Relaxed structures from a DFT study of La on Zr's site next to W on Hf's site in HfZrO4 (Pc); polar orthorhombic phase, Hf and Zr in alternate (001) planes

They can include metastable forms, forms that only their symmetry keeps from distorting, and reference structures, such as a clean host or a free molecule. Many lattices were held, and may come from another functional. Learned potentials proposed many of the starting structures, and made any amorphous part.

A supercell with the defect (23 Hf, 1 La, 96 O, 1 W and 23 Zr atoms, charge -3, net moment 2 μB), relaxed in HSE06:
144
Lattice="-5.2731 -10.1022 5.0861 -5.25 5.0511 -10.1482 5.2808 -5.0511 -10.1641" pbc="T T T"
La -0.011 -1.359 -17.631
O -1.542 -5.016 -16.654
O -1.435 0.226 -16.385
O -0.633 -2.167 -15.462
Hf -2.416 -6.193 -15.248
Hf -2.386 -1.214 -15.141
W 0.646 -3.748 -14.935
O -3.797 -5.229 -13.969
O -1.141 -4.835 -14.01
O -3.836 -0.179 -13.987
O -1.197 0.232 -13.91
O -4.553 -7.916 -13.4
O -1.905 -7.21 -13.433
O -4.541 -2.883 -13.427
O -2.027 -2.069 -13.208
O 0.55 -2.98 -13.012
Zr -5.39 -6.236 -12.664
Zr -0.156 -6.214 -12.713
Zr -2.74 -3.879 -12.696
Zr 2.443 -3.853 -12.729
Zr -2.77 1.185 -12.716
Zr -2.741 -8.882 -12.646
Zr -0.171 -1.154 -12.635
O 3.904 -4.898 -11.461
O -4.009 -0.216 -11.454
O -1.359 -9.928 -11.411
O 1.252 -5.259 -11.394
O -4.03 -5.194 -11.414
O -1.381 -4.859 -11.418
O -1.392 0.206 -11.386
O -3.897 -10.121 -11.27
O -3.324 2.208 -10.968
O -3.366 -7.799 -10.871
O -0.731 -7.253 -10.868
O -5.968 -2.206 -10.901
O -5.963 -7.22 -10.836
O -3.324 -2.896 -10.812
O 1.968 -2.878 -10.765
O -0.678 -2.151 -10.741
Hf 0.178 -8.932 -10.17
Hf 2.831 -6.214 -10.171
Hf 0.23 -3.872 -10.161
Hf -2.43 -1.209 -10.162
Hf -5.068 1.122 -10.244
Hf -2.462 -11.318 -10.101
Hf -5.079 -8.9 -10.102
Hf -2.432 -6.193 -10.133
Hf -5.079 -3.86 -10.126
O -6.445 0.148 -8.965
O -1.217 -9.901 -8.888
O 1.414 -5.269 -8.89
O -3.834 -5.237 -8.881
O -6.456 -4.875 -8.879
O -1.189 -4.849 -8.894
O 3.986 -4.791 -8.946
O -3.831 -0.331 -8.911
O -1.184 0.162 -8.896
O -3.858 -10.322 -8.808
O -4.407 1.998 -8.595
O 3.243 -7.324 -8.44
O -7.185 -2.212 -8.393
O 0.63 -7.955 -8.346
O -4.552 -7.925 -8.312
O -7.179 -7.216 -8.346
O -1.956 -7.207 -8.323
O -4.587 -2.906 -8.296
O 0.717 -2.899 -8.316
O -1.928 -2.172 -8.304
O -1.941 -12.206 -8.25
Zr -2.785 1.114 -7.693
Zr -0.165 -11.291 -7.597
Zr 2.434 -8.953 -7.646
Zr -2.778 -8.929 -7.587
Zr -5.418 -6.224 -7.604
Zr -0.148 -6.228 -7.623
Zr 2.507 -3.908 -7.614
Zr -8.054 -3.849 -7.592
Zr -2.798 -3.849 -7.6
Zr -0.137 -1.209 -7.614
Zr -5.423 -1.144 -7.581
O 1.208 -5.22 -6.358
O -4.042 -10.281 -6.285
O 1.153 -10.263 -6.329
O -1.426 -9.915 -6.313
O -9.304 -5.239 -6.318
O -4.039 -5.234 -6.324
O -6.675 -4.871 -6.325
O -1.417 -4.868 -6.349
O -4.015 -0.135 -6.329
O -1.379 0.202 -6.349
O -3.427 2.383 -6.118
O -3.344 -7.908 -5.774
O 1.938 -7.906 -5.798
O -5.96 -7.241 -5.796
O -0.711 -7.24 -5.79
O -3.343 -2.851 -5.775
O -8.621 -2.821 -5.82
O 1.913 -2.842 -5.785
O -5.974 -2.213 -5.781
O -0.719 -2.189 -5.805
O -0.701 -12.289 -5.748
Hf 0.181 -13.991 -5.055
Hf -5.08 -8.92 -5.051
Hf 0.182 -8.916 -5.07
Hf -7.705 -6.236 -5.068
Hf -2.447 -6.218 -5.082
Hf -5.075 -3.868 -5.056
Hf 0.191 -3.873 -5.098
Hf -2.443 -1.134 -5.085
Hf -2.435 -11.297 -5.034
O -3.823 -10.281 -3.789
O -1.179 -9.918 -3.797
O -3.813 -5.249 -3.807
O -8.978 -5.124 -3.835
O -6.418 -4.887 -3.8
O -1.192 -4.883 -3.848
O -1.184 0.156 -3.841
O -3.858 -0.362 -3.749
O -7.157 -7.254 -3.308
O -1.926 -7.244 -3.288
O 0.703 -2.88 -3.294
O -1.918 -2.2 -3.293
O -1.941 -12.241 -3.194
O -4.557 -7.935 -3.244
O -4.59 -2.918 -3.237
Zr -0.156 -6.244 -2.58
Zr -2.781 -8.925 -2.522
Zr -5.429 -6.238 -2.518
Zr -2.8 -3.85 -2.539
Zr -0.158 -1.182 -2.537
O -4.038 -10.294 -1.25
O -4.038 -5.257 -1.253
O -1.422 -4.907 -1.32
O -1.414 -9.909 -1.243
O -0.739 -2.237 -0.761
O -3.363 -7.915 -0.721
O -6.015 -7.256 -0.663
O -3.376 -2.87 -0.731
Hf -2.456 -11.277 0.006
Hf -5.092 -8.94 0.006
Hf -2.448 -6.232 -0.013
O -3.832 -10.277 1.271
O -3.863 -5.268 1.253
O -4.597 -7.935 1.818
